Simulation summary

## L12-ordered Au3Cu, [111] axis strained by -4.5%, remaining dimensions unchanged
PBEsol results
remark: doubtful
density of states within about 0.2 eV of the Fermi level: 0.275 states/eV per atom
mean Fermi velocity: 8.900 10⁵ m/s

## TaVSn [#74]
rVV10 results
density of states within about 0.2 eV of the Fermi level: 0.780 states/eV per atom

## VW2N3 [#155]
LDA results
density of states within about 0.2 eV of the Fermi level: 0.496 states/eV per atom

## ZnSn [#221]
vdW-DF3-opt2 results
density of states within about 0.2 eV of the Fermi level: 0.465 states/eV per atom
mean Fermi velocity: 13.23 10⁵ m/s

## W3V [#63]
r2SCAN results
density of states within about 0.2 eV of the Fermi level: 0.371 states/eV per atom

## Hf2RhCu3 [#99], under 8 GPa
r2SCAN results
density of states within about 0.2 eV of the Fermi level: 0.453 states/eV per atom

## HfTaS3Se [#156]
MN12-SX results
density of states within about 0.2 eV of the Fermi level: 0.285 states/eV per atom

## AuCoPd2As2 [P-4m2]
PBEsol results
density of states within about 0.2 eV of the Fermi level: 0.654 states/eV per atom
spin polarisation near the Fermi level: 1.26 %
largest spin moment on one atom: 1.158 μB

## L12 Pt3Sn [Pm-3m], +1% biaxial strain in the (001) plane
WC results
density of states within about 0.2 eV of the Fermi level: 0.308 states/eV per atom
mean Fermi velocity: 3.103 10⁵ m/s

## Y2ZrNiCu2Al3 [#38]
PBEsol results
density of states within about 0.2 eV of the Fermi level: 0.787 states/eV per atom
shear modulus (Hill average): 37.82 GPa
Young's modulus (Hill average): 101.2 GPa
Poisson's ratio (Hill average): 0.338
longitudinal speed of sound in a polycrystal: 5.233 km/s
transverse speed of sound in a polycrystal: 2.586 km/s

## Cu2NiO2 [#164]
PBEsol results
density of states within about 0.2 eV of the Fermi level: 0.474 states/eV per atom
spin polarisation near the Fermi level: 61.35 %
largest spin moment on one atom: 0.716 μB

## ZnLaSn [#129], in the unit cell of MgLaSn
HISS+SOC results
density of states within about 0.2 eV of the Fermi level: 0.536 states/eV per atom